Calculated properties

At the LDA level, B₂NSb (#187) shows a volume of 14 Å³/atom.